Computed values

1. GdSc2UO6 (space group Pmc21): r2SCAN+U E_form -3.73 eV per atom
2. tetragonal Ba3CdTiN4 (space group P4/nmm): DFT (r2SCAN) E_form -0.91 eV per atom
3. rhombohedral silver chromium diselenide (space group R-3m): r2SCAN+rVV10 E_form -0.55 eV per atom
4. zinc blende indium phosphide: HSEsol E_form -0.32 eV per atom [expt.: formation enthalpy -88.7 kJ/mol, or -0.46 eV/atom (298 K)]
5. rhombohedral Na2SnTeO6 (space group R3): DFT (r2SCAN) E_form -1.68 eV per atom
6. rhombohedral TiGeBr6 (space group R3): HSE06+D3 E_form -1.00 eV per atom
7. monoclinic Sr2SiO3(CO3) (space group P21): DFT (r2SCAN) E_form -2.81 eV per atom
8. monoclinic La5Lu3Hf8O28 (space group C2): r2SCANh E_form -3.85 eV per atom
9. cubic manganese orthosilicate (space group Fd-3m): DFT-PBE E_form -1.88 eV per atom [expt.: Mn2SiO4 (Pnma): formation enthalpy -1730.5 kJ/mol (298 K)]
10. monoclinic Li2PdF4 (space group P21/c): DFT (r2SCAN) E_form -2.36 eV per atom
11. tetragonal CsNa2Pb2Cl7 (space group I4/mmm): DFT (r2SCAN) E_form -1.75 eV per atom
12. Cs2GeI2Br2 (space group I4/mmm): r2SCAN+rVV10 E_form -1.33 eV per atom
13. monoclinic RbKAgF6 (space group Cm): DFT (r2SCAN) E_form -2.01 eV per atom
14. trigonal TlSbO3 (space group P-31m): r2SCAN+rVV10 E_form -1.40 eV per atom
15. orthorhombic Ca2ErRh2 (space group Immm): DFT (r2SCAN) E_form -0.54 eV per atom
16. Cs2AgInI6 double perovskite: DFT (r2SCAN) E_form -1.04 eV per atom
17. rhombohedral Cs2CaYBr6 (space group R3m): DFT (r2SCAN) E_form -2.10 eV per atom
18. tetragonal Zr3Co5B2 (space group P4/mbm): DFT (r2SCAN) E_form -0.42 eV per atom
19. rhombohedral BiNi3O6 (space group R3): r2SCAN+U E_form -1.07 eV per atom
20. orthorhombic PaCoGe (space group Pnma): DFT (r2SCAN) E_form -0.56 eV per atom
21. K2AgAuO4 (space group Amm2): DFT (r2SCAN) E_form -0.84 eV per atom
22. trigonal sodium europium molybdate (space group P-3m1): DFT (r2SCAN) E_form -2.39 eV per atom
23. triclinic TiVClF5 (space group P1): r2SCAN+U E_form -3.09 eV per atom
24. orthorhombic Fe2CrS4 (space group Imma): DFT (r2SCAN) E_form -0.73 eV per atom